gas-phase dissociation SnMe3(OSiMe3) → SnMe3 + OSiMe3 by PBE0-D3(BJ)//ωB97X-D3(BJ) (remark: not checked against measurements) → bond strength (BDE, 0 K) 4.17 eV